Simulation summary

Compound & Symmetry & Case & expt. & Method & Remark & Result \\
\hline
Sr2UCu2S5 & C2/m, monoclinic & - & - & r²SCAN & - & magnetic moment per atom 0.20 Bohr magnetons per atom \\
MgAl2B6 & - & (10-10) film, about 14 Å thick ({11-20} on the underlying hexagonal axes), with Sn for the outermost Al & - & HSE & - & work function Φ 3.87 eV \\
La2Rh4GaSn3 & P-4m2, tetragonal & neutral Sn vacancy defect (5-fold site), 30-atom cell & - & GGA-PBEsol & - & density of states within about 0.4 eV of the Fermi energy 0.673 states/eV per atom \\
ZnSe & R3m & (11-20) surface, 6.0 Å film & ZnSe (F-43m): surface energy = 0.6 J/m² ((110) face, fracture energy, fracture experiments) & MACE-MPA-0+D3(BJ) (machine-learned potential) & - & surface energy γ 0.55 J m-2 \\
MnPd3 & P63/mmc & neutral C interstitial, 24-atom cell, Pd-rich & - & GGA-PBEsol & - & formation enthalpy 0.81 eV \\
Zr2Ta2Rh & I4/mmm, tetragonal & (110) surface, 9.4 Å film & - & r²SCAN & - & density of states within about 0.2 eV of the Fermi energy 0.815 states/eV per atom \\
GaAlS2Se & Cm, monoclinic & (010) surface, 9.3 Å film & - & r²SCAN & doubtful: the cells may differ in a second way, such as a distortion that only some of them made, so their differences needn't come from the stated change & E_vac − E_CBM 3.72 eV \\
orthorhombic germanium selenide & - & Mn on the Ge site, 1 in 16 & - & SOGGA11 & doubtful: it includes the strain energy of another functional's geometry & substitutional energy -0.86 eV \\